First-principles data

[harmonic transition-state theory on optB88-vdW//rev-vdW-DF2] dissociation of adsorbed MoO2Br2 into adsorbed MoO2Br and Br on H-precovered Mo(110) (5.3 H atoms per nm²), cell cross-section 1.12 nm^2 (remark: the same calculation in rev-vdW-DF2 missed its lab check on clean surfaces' barriers; it may split as it lands; may be too fast, as any rise to the separated fragments isn't counted): log10 of the forward rate constant in s⁻¹ at 200 °C = 8.2, log10 of the forward rate constant in s⁻¹ at 300 °C = 8.9, log10 of the forward rate constant in s⁻¹ at 400 °C = 9.5
[harmonic transition-state theory on rev-vdW-DF2] reaction RuO(tmm)* → Ru(tmm)* + O* on Ru(10-15), tmm: trimethylenemethane (remark: this method missed its lab check on barriers): log10 of the forward rate constant in s⁻¹ at 200 °C = 4.9, log10 of the forward rate constant in s⁻¹ at 300 °C = 6.3, log10 of the forward rate constant in s⁻¹ at 400 °C = 7.3, log10 of the reverse rate constant in s⁻¹ at 300 °C, per site at unit coverages = 5.3
[harmonic transition-state theory on rev-vdW-DF2] reaction Ni(acac)2* → Ni(acac)* + acac* on Ni/Si-terminated NiSi(111), acac: acetylacetonate (remark: this method missed its lab check on barriers; an adsorbed state has a lower form, perhaps behind a barrier; DFT didn't follow the whole path): log10 of the forward rate constant in s⁻¹ at 200 °C = 11.9, log10 of the forward rate constant in s⁻¹ at 300 °C = 12.0, log10 of the forward rate constant in s⁻¹ at 400 °C = 12.0
[harmonic transition-state theory on r2SCAN+rVV10//rev-vdW-DF2] bond scission of adsorbed CH3CH2I that gives C2H5* and I* on nickel (111) (remark: the same calculation in rev-vdW-DF2 missed its lab check on barriers; only an estimate, as no saddle converged): log10 of the forward rate constant in s⁻¹ at 200 °C = 9.0, log10 of the forward rate constant in s⁻¹ at 300 °C = 9.6, log10 of the forward rate constant in s⁻¹ at 400 °C = 10.1, log10 of the reverse rate constant in s⁻¹ at 300 °C, per site at unit coverages = -3.2, common logarithm of the reaction probability per molecule striking the surface from the gas at 300 °C = 0.0
[harmonic transition-state theory on r2SCAN+rVV10//rev-vdW-DF2] the reaction SiI2OH* → SiI2* + OH* on Si-terminated tetragonal WSi2(112) (remark: the same calculation in rev-vdW-DF2 missed its lab check on barriers; no saddle, as the path falls straight to the products): log10 of the forward rate constant in s⁻¹ at 200 °C = 11.5, log10 of the forward rate constant in s⁻¹ at 300 °C = 11.7, log10 of the forward rate constant in s⁻¹ at 400 °C = 11.8
[harmonic transition-state theory on RPBE//rev-vdW-DF2] the reaction NH3* + O* → NH2* + OH* on Co/Si-terminated CoSi2(110) (remark: the saddle has no imaginary mode on a rigid slab): log10 of the forward rate constant in s⁻¹ at 200 °C, per site at unit coverages = 2.8, log10 of the forward rate constant in s⁻¹ at 300 °C, per site at unit coverages = 4.4, log10 of the forward rate constant in s⁻¹ at 400 °C, per site at unit coverages = 5.6, log10 of the reverse rate constant in s⁻¹ at 300 °C, per site at unit coverages = 8.5
[harmonic transition-state theory on rev-vdW-DF2] bond scission of adsorbed Ir(CH2CHCH2)3 that gives Ir(CH2CHCH2)2(CH2CCH2)* and H* on iridium (111) (remark: this method missed its lab check on barriers): log10 of the forward rate constant in s⁻¹ at 200 °C = 10.4, log10 of the forward rate constant in s⁻¹ at 300 °C = 10.9, log10 of the forward rate constant in s⁻¹ at 400 °C = 11.3, log10 of the reverse rate constant in s⁻¹ at 300 °C, per site at unit coverages = -14.5, common logarithm of the reaction probability per molecule striking the surface from the gas at 300 °C = 0.0
[harmonic transition-state theory on RPBE//rev-vdW-DF2] N(CH3)2 transfer from Al(N(CH3)2)3Br* to the Al-terminated Al3Ta(110) surface to give Al(N(CH3)2)2Br* and N(CH3)2* (remark: the barrier may be too low, as DFT didn't follow the whole path): log10 of the forward rate constant in s⁻¹ at 200 °C = 10.2, log10 of the forward rate constant in s⁻¹ at 300 °C = 10.7, log10 of the forward rate constant in s⁻¹ at 400 °C = 11.0, log10 of the reverse rate constant in s⁻¹ at 300 °C, per site at unit coverages = -1.1